* B4PAsSb2 (Pmm2), pressurized to 6 GPa: PET-OMat-S (machine-learned potential) Tr(κL)/3 at 300 K 162.2 W/(m·K), lattice thermal conductivity (κxx + κyy + κzz)/3 at 300 K with one isotope per element 192.3 W/(m·K)
* Na2BrCl (P4/mmm), 3 + 3 superlattice: r2SCAN Tr(κL)/3 at 300 K 2.100 W/(m·K), in-plane (⊥ c) lattice thermal conductivity at 300 K 2.539 W/(m·K), phonon thermal conductivity along the c-axis at 300 K 1.222 W/(m·K), lattice thermal conductivity (κxx + κyy + κzz)/3 at 300 K with one isotope per element 2.110 W/(m·K)